Computed values

With PBEsol on r²SCAN+rVV10 geometries, we obtain for a substrate-free ZrO₂ film with a thickness of 12 cation layers, cut parallel to the (101) plane of the polar Pca21 crystal (polar along c, 1×2 lateral cell, O²⁻ excess on the positive face and equal deficit on the negative face, each 1 per 74 Å²) (remark: not checked against measurements; rough, as the bare film leaves this phase) a reaction energy per pair of charges placed on the surfaces, relative to the clean slab (negative if favourable) of -1.045 eV.